Simulation summary

Within r²SCAN+D3(BJ), HfSSe (space group P1, triclinic) is found to have a lattice constant a of 3.694 Å, a lattice constant b of 7.109 Å and a lattice constant c of 14.13 Å.
The Cl_Te defect (next to 2 Cd and 2 Zn) in ordered Cd0.25Zn0.75Te (space group P-4m2, tetragonal) (1 in 16) was studied in r²SCAN+rVV10+SOC, where its substitution energy equals 0.56 eV.